Al₂Pt [I4/mcm], cell parameters taken from Al₂Cu by WC → density of states within about 0.4 eV of the Fermi level 0.312 states/eV per atom
LaCuAl₂Ga [I4mm], (001)-plane biaxial strain: +3%, cell clamped out of plane by MACE-MPA-0 (machine-learned potential) (remark: without LO-TO splitting) → highest zone-center phonon 255 cm-1
CdZn₄S₃Te₂ [R3m] by HISS → volume 24.1 Å³/atom
V₅Al [P4/mmm] by EV93 → computed band gap 0.00 eV
AgCuAl₂ [Pmm2], cell parameters taken from AgCuZn₂ by BEEF-vdW → density of states within about 0.2 eV of the Fermi level 0.258 states/eV per atom, mean Fermi velocity 7.495 10⁵ m/s
CaAgZn₂ [R3m] by DFT-r2SCAN → resistivity at 300 K 16.9 μΩ cm
YScCu₂Ge₂ [P3m1] by SevenNet-l3i5 (machine-learned potential) → shear modulus (Hill average) 41.49 GPa, Young's modulus (Hill average) 108.2 GPa, elastic constant C11 162.2 GPa, elastic constant C12 75.45 GPa, elastic constant C13 66.27 GPa, elastic constant C33 107.5 GPa
delafossite YCuO₂ [R3̄m] by DFT (LDA) → volume 14.7 Å³/atom
Hf₄GeC₃ [Pm3̄m] by DFT-HSE06 (remark: doubtful: it includes the strain energy of another functional's geometry) → energy of mixing from HfC and HfGe in the Fm-3m structure 420.5 meV/atom
SrW₂O₆ [C2/m], under biaxial strain of -0.5% in the (001) plane by DFT-HSE06 (remark: without LO-TO splitting) → highest zone-center phonon 799 cm-1
NbF4 [I4/mmm], -2% uniaxial strain along [100] by r2SCAN+rVV10 → volume 12.7 Å³/atom
rocksalt indium nitride [Fm3̄m] by PET-OMat-S (machine-learned potential) → highest zone-centre vibration of the computed cell 453.2 cm⁻¹
Ge2C3 [R3m] by HSEsol → computed smallest direct gap 0.722 eV
AuAsO₄ [I4̄] by RPA@r2SCAN → formation energy -0.76 eV/atom
Sr4GeSI2 [P2/m] by PET-OMat-S (machine-learned potential) → lowest optical phonon at the zone centre (negative if imaginary) 46.81 cm⁻¹
CoPdNi₄ [Cmmm] by DFT-r2SCAN → magnetic moment 0.89 μB/atom
magnesium cyanamide (MgCN₂) [C2/m] by DFT (LDA) → volume 10.4 Å³/atom
V₆PtAl [Pm3̄] by HSE12s → computed band gap 0.00 eV
Cs₂AgAuTe₂ [P6̄m2] by N12 → lowest optical phonon at the zone centre (negative if imaginary) 34.53 cm⁻¹
CoPd₃Si₈ [Cmmm] by DFT-HSE06 (remark: without LO-TO splitting) → highest zone-center phonon 395 cm-1
Ag₂GeTe₃ [Cmc2₁], cell parameters taken from Ag₂SiTe₃ by AM05 (remark: doubtful: the gap is so narrow that the bands may be crossed or inverted) → computed smallest direct gap 0.159 eV
HfNbTi₂N₂ [Pm], cell parameters taken from HfZrTi₂N₂ by DFT-HSE06 → density of states within about 0.2 eV of the Fermi level 0.332 states/eV per atom
Cd₄HgS₄Te [Imm2], (001)-plane biaxial strain: +2%, cell clamped out of plane by DFT-PBEsol (remark: without LO-TO splitting) → highest zone-center phonon 255 cm-1
InGaSe₂Te [Cm], under biaxial strain of -1.5% in the (001) plane by r2SCAN+D3(BJ) → volume 27.3 Å³/atom